Simulation summary

third transition state in the aqueous cleavage of the Si-O bond of Si(CH3)(OH)2-OSiH3 (a cluster model of a low-k organosilicate) by water (helped by H2SO4), 3 further explicit waters, etchant at 1 mol/L, its parts already together, associative path; at this point: Si-O breaks and H transfer
functional: B3LYP-D4/C-PCM
Si(central)–O(leaving) bond length: 2.297 Å
imaginary frequency magnitude: 142 1/cm

fourth transition state in the aqueous cleavage of the Si-O bond of SiF3-OSi(OH)2F (a cluster model of SiO2) by HF, 3 further explicit waters, etchant at 1 mol/L, associative path; at this point: Si-O breaks
functional: B3LYP-D4/C-PCM
Si(central)–O(leaving) bond length: 3.191 Å
imaginary frequency magnitude: 43 1/cm

second intermediate in the aqueous cleavage of the Si-O bond of Si(NHSiH3)(OSiH3)(OH)-OSiH3 (a cluster model of silicon oxynitride) by HF2⁻, 3 further explicit waters, etchant at 1 mol/L, associative path; at this point: adduct
functional: B3LYP-D4/C-PCM
Si(central)–O(leaving) bond length: 1.897 Å
new-bond length d(Si–F): 1.714 Å
angle between the newly formed bond and the leaving-group bond: 178 °

the intermediate in the aqueous cleavage of the Si-O bond of Si(CH3)3-OSiH3 (a cluster model of a low-k organosilicate) by F⁻, 3 further explicit waters, etchant at 1 mol/L, associative path; at this point: adduct
functional: B3LYP-D4/C-PCM
Si(central)–O(leaving) bond length: 1.864 Å
new-bond length d(Si–F): 1.923 Å
angle between the newly formed bond and the leaving-group bond: 174 °

first transition state in the aqueous cleavage of the Si-O bond of Si(OSiH3)2(OCH3)-OSiH3 (a cluster model of SiO2) by acid hydrolysis with H3O⁺, 3 further explicit waters, etchant at 1 mol/L, associative path; at this point: Si-O forms and 2 H transfers
functional: B3LYP-D4/C-PCM
Si(central)–O(leaving) bond length: 1.630 Å
imaginary frequency magnitude: 450 1/cm
internuclear distance of the nascent Si–O bond: 1.923 Å
attack angle relative to the bond to the leaving group: 86 °

first intermediate in the aqueous cleavage of the Si-O bond of SiF3-OSi(CH3)3 (a cluster model of a silylated oxide or low-k film) by water, 3 further explicit waters, in pure water, associative path; at this point: adduct
functional: B3LYP-D4/C-PCM
Si(central)–O(leaving) bond length: 1.671 Å

the second transition state in the aqueous cleavage of the Si-O bond of Si(CH3)(OH)2-OSiH3 (a cluster model of a low-k organosilicate) by water (helped by F⁻), 3 further explicit waters, etchant at 1 mol/L, associative path; at this point: Si-O breaks and H transfer
functional: B3LYP-D4/C-PCM
Si(central)–O(leaving) bond length: 2.294 Å
imaginary frequency magnitude: 179 1/cm

third transition state in the aqueous cleavage of the Si-O bond of SiF3-OGe(OH)3 (a cluster model of SiGe's oxide) by water, 3 further explicit waters, in pure water, associative path; at this point: H transfer
functional: B3LYP-D4/C-PCM
Si(central)–O(leaving) bond length: 1.792 Å
imaginary frequency magnitude: 528 1/cm

TS1 structure for attack of NH₃ on SiF₃-OSi(OH)₃ (a molecular model of SiO₂) leading to Si–O cleavage in water, 3 further explicit waters, etchant at 1 mol/L, associative path; at this point: Si-N forms
functional: B3LYP-D4/C-PCM
Si(central)–O(leaving) bond length: 1.578 Å
imaginary frequency magnitude: 139 1/cm
internuclear distance of the nascent Si–N bond: 3.003 Å
attack angle relative to the bond to the leaving group: 81 °

exit-channel complex of the gas-phase Si(OCH₃)₃(CH₂CH₂CH₃) + HOSiH₂OSiH₂OH → Si(OCH₃)₂(CH₂CH₂CH₃)(OSiH₂OSiH₂OH) + CH₃OH reaction, singlet; second reactant: a molecular model of a pair of neighbouring silanols; surface modeled: silica
functional: ωB97X-D3(BJ)
d(Si–O) for the bond broken by the reaction: 3.78 Å
Mayer bond index of the Si-O bond that the reaction cleaves: 0.00
d(H–O) for the bond broken by the reaction: 2.82 Å
Mayer bond index of the H-O bond that the reaction cleaves: 0.00
Si–O distance (bond formed in the reaction): 1.63 Å
Mayer bond order of the Si–O bond formed in the reaction: 1.16

first intermediate in the aqueous cleavage of the Si-O bond of Si(NHSiH3)2(OH)-OSiH3 (a cluster model of silicon oxynitride) by HF, 3 further explicit waters, etchant at 1 mol/L, associative path; at this point: adduct
functional: B3LYP-D4/C-PCM
Si(central)–O(leaving) bond length: 1.744 Å
new-bond length d(Si–F): 1.791 Å
angle between the newly formed bond and the leaving-group bond: 178 °

first transition state in the aqueous cleavage of the Si-O bond of Si(CH2NH2)(OH)2-OSiH3 (a cluster model of a low-k film or a silane's monolayer) by F⁻, 3 further explicit waters, etchant at 1 mol/L, associative path; at this point: Si-F forms
functional: B3LYP-D4/C-PCM
Si(central)–O(leaving) bond length: 1.690 Å
imaginary frequency magnitude: 130 1/cm
internuclear distance of the nascent Si–F bond: 2.191 Å
attack angle relative to the bond to the leaving group: 176 °

TS3 for Si–O bond cleavage in Si(OSiH₃)₃-OH (SiO₂ cluster model) by aqueous NH₂O⁻, 3 further explicit waters, etchant at 1 mol/L, associative path; at this point: Si-O breaks and H transfer
functional: B3LYP-D4/C-PCM
Si(central)–O(leaving) bond length: 1.927 Å
imaginary frequency magnitude: 890 1/cm

initial intermediate in aqueous-phase Si–O bond breaking by HF in the Si(OH)₂F–OSiH₃ cluster model of SiO₂, no further explicit waters, etchant at 1 mol/L, associative path; at this point: adduct
functional: B3LYP-D4/C-PCM
Si(central)–O(leaving) bond length: 1.630 Å

the first transition state in the aqueous cleavage of the Si-O bond of SiF3-OSi(OH)2F (a cluster model of SiO2) by acid hydrolysis with H3O⁺, 3 further explicit waters, etchant at 1 mol/L, associative path; at this point: Si-O forms and H transfer
functional: B3LYP-D4/C-PCM
Si(central)–O(leaving) bond length: 1.603 Å
imaginary frequency magnitude: 156 1/cm
internuclear distance of the nascent Si–O bond: 2.194 Å
attack angle relative to the bond to the leaving group: 84 °

intermediate (INT) along the aqueous-phase pathway for Si–O bond breaking by the OH⁻ anion in the Si(OH)₂F-OSi(OH)₃ cluster model of SiO₂, 2 further explicit waters, etchant at 1 mol/L, associative path; at this point: adduct
functional: B3LYP-D4/C-PCM
Si(central)–O(leaving) bond length: 1.713 Å

product complex of the gas-phase reaction Si(OCH3)3(CH2CH2CH3) + Si(OH)3(Si(OH)3) → Si(OCH3)2(Si(OH)3)(CH2CH2CH3) + Si(OH)3(OCH3), singlet; second reactant: a molecular model of an oxygen vacancy, which is an Si-Si bond; surface modeled: silica
functional: ωB97X-D3(BJ)
d(Si–O) for the bond broken by the reaction: 4.38 Å
Mayer bond index of the Si-O bond that the reaction cleaves: 0.00
breaking Si–Si bond length: 4.12 Å
Si–Si Mayer bond order (breaking bond): 0.00
silicon–silicon distance for the bond formed by the reaction: 2.34 Å
MBO(Si–Si) for the bond made in the reaction: 0.88

third transition state in the aqueous cleavage of the Si-O bond of Si(OSiH3)2(OCH3)-OSiH3 (a cluster model of SiO2) by HF with H3O⁺, 3 further explicit waters, etchant at 1 mol/L, its parts already together, associative path; at this point: Si-O breaks
functional: B3LYP-D4/C-PCM
Si(central)–O(leaving) bond length: 2.191 Å
imaginary frequency magnitude: 86 1/cm

the second transition state in the aqueous cleavage of the Si-O bond of Si(OSiH3)(OH)2-OSiH3 (a cluster model of SiO2) by HF with HCl, 3 further explicit waters, etchant at 1 mol/L, its parts already together, associative path; at this point: H transfer
functional: B3LYP-D4/C-PCM
Si(central)–O(leaving) bond length: 1.803 Å
imaginary frequency magnitude: 467 1/cm

the first intermediate in the aqueous cleavage of the Si-O bond of Si(OSiH3)2(OH)-OSiH3 (a cluster model of SiO2) by HF with HCl, 3 further explicit waters, etchant at 1 mol/L, its parts already together, associative path; at this point: adduct
functional: B3LYP-D4/C-PCM
Si(central)–O(leaving) bond length: 1.643 Å
new-bond length d(Si–F): 1.717 Å
angle between the newly formed bond and the leaving-group bond: 93 °

fourth transition state in the aqueous cleavage of the Si-O bond of SiF3-OSi(OH)2F (a cluster model of SiO2) by water, 3 further explicit waters, in pure water, associative path; at this point: Si-O breaks
functional: B3LYP-D4/C-PCM
Si(central)–O(leaving) bond length: 2.171 Å
imaginary frequency magnitude: 120 1/cm

transition state in the aqueous cleavage of the Si-O bond of Si(CH3)3-OH (a cluster model of a low-k organosilicate) by HF2⁻, 3 further explicit waters, etchant at 1 mol/L, direct path with no adduct; at this point: Si-F forms, Si-O breaks and H transfer
functional: B3LYP-D4/C-PCM
Si(central)–O(leaving) bond length: 1.796 Å
imaginary frequency magnitude: 122 1/cm
internuclear distance of the nascent Si–F bond: 2.373 Å
attack angle relative to the bond to the leaving group: 175 °

third intermediate in the aqueous cleavage of the Si-O bond of SiF2-O in the ring SiF2O(SiH2O)4 (a cluster model of SiO2) by acid hydrolysis with H3O⁺, 3 further explicit waters, etchant at 1 mol/L, associative path; at this point: adduct
functional: B3LYP-D4/C-PCM
Si(central)–O(leaving) bond length: 1.917 Å

transition state of the first step in aqueous-phase Si-O cleavage of the SiO₂ model compound Si(OH)F₂-OSiH₃ by H2O, 3 further explicit waters, in pure water, associative path; at this point: Si-O forms
functional: B3LYP-D4/C-PCM
Si(central)–O(leaving) bond length: 1.621 Å
imaginary frequency magnitude: 153 1/cm
internuclear distance of the nascent Si–O bond: 2.257 Å
attack angle relative to the bond to the leaving group: 83 °